[SCAN0] ZnIn2S2Se2 (P1), at 2 GPa: calculated electronic band gap = 3.1 eV
[HSE06] Au4Sr3BaSb4 (#12): formation enthalpy = -1.0 eV atom⁻¹